First-principles data

## gaseous POCl3⁻, doublet, anion of: phosphoryl chloride
ωB97X-D3(BJ) results
largest angle subtended at P by Cl and O: 110 °